We ran HSE12s on Sc3Hf5N8 (space group R-3m) and found that its density of states within about 0.4 eV of the Fermi energy is 0.216 states/eV per atom.
When O_N (site 6 of 6) in Ti6HfCN6 (space group R3m) (16.7% O doping) is calculated with DFT (r2SCAN), the density of states within about 0.4 eV of the Fermi energy is 0.417 states/eV per atom.